Computed values

formula & space group & system & functional & remark & result \\
\hline
rhombohedral B2NbO6Rb & R-3m & - & r²SCAN & - & net magnetic moment μ 0.00 μB per atom \\
trigonal CsAlW2O8 (cesium aluminum tungstate) & P-3m1 & - & r²SCAN & - & formation energy from the elements -2.56 eV per atom \\
LiScHf2Ge2 & P-4m2 & (111) surface & GGA-PBE & - & surface energy per unit area 1.20 J m-2 \\
trigonal Ge4Mg2O18TeZn5 & P3 & - & G₀W₀@r2SCAN (with r2SCAN's spin-orbit coupling added) & - & calculated lowest direct energy gap at the G0W0 level including spin–orbit interaction 5.02 eV; calculated ΔE_g (direct minus fundamental, SOC-corrected G0W0) 0.12 eV \\
GaN, doped with 10^16.5 cm⁻³ Mg, grown at 960 °C with anion share 1 and 10^−1 bar of hydrogen, annealed at 800 °C & - & - & VASP (PBEsol with hybrid band edges) & hydrogen from H2 or its compound with the anion, whichever gives it the lower chemical potential & E_A − E_V 0.529 eV \\
cubic Ga3Ir4Si & Im-3m & - & r²SCAN & - & calculated density 15.24 g/cm3; formation energy ΔE_cp relative to the most competing phases 164 meV/atom; E_coh per atom 5.56 eV per atom; electronic density of states at the Fermi level N(E_F) 0.60 per eV per atom \\
C15 HfW2 & Fd-3m & (211) surface & r²SCAN & - & surface energy per unit area 3.36 J m-2 \\
L21 AlFe2V (110) & - & - & r²SCAN & on (110), nearest to V & r2SCAN E_act for H2_ads dissociation 0.08 eV; E_TS for H2 dissociation in r2SCAN -0.20 eV \\
La2NiC2 & I4/mmm & (101) surface & r²SCAN & - & surface energy per unit area 0.87 J m-2 \\
H/Ge1Si1/H stack (1% compressive strain, 1.5E13 electrons/cm²) & - & - & Quantum ESPRESSO (PBE, charged gate) & - & Stark shift of the band gap 62 meV \\
trigonal CsGe3IrPt & P3m1 & - & r2SCAN+rVV10 & - & formation energy from the elements -0.21 eV per atom \\
monoclinic Na2CO3 (disodium carbonate) & C2/m & (001) slab, different surface termination & r2SCAN+rVV10 & may be polar & surface energy per unit area 1.05 J m-2 \\
LiAg2TaS4 & I-42m & - & r2SCAN+rVV10 & - & net magnetic moment μ 0.00 μB per atom \\
KPrTe2 & R-3m & Sb on Te's site & the study of a defect (r2SCAN+rVV10, against HSE06's band edges, with one trapped carrier's self-interaction removed) & - & defect formation energy at mid-gap under the most favorable growth conditions 0.94 eV \\
GaSb with dopant densities of 10^16.5 cm⁻³ for Si and 10^17.5 cm⁻³ for O after growth at 700 °C with anion share 0.5 & - & - & VASP (PBEsol) & an upper limit & log₁₀(solubility/cm⁻³) 10.00 \\
orthorhombic NaO4TiY & Pbcm & - & r²SCAN & - & calculated density 4.27 g/cm3; formation energy ΔE_cp relative to the most competing phases 21 meV/atom; E_coh per atom 6.29 eV per atom \\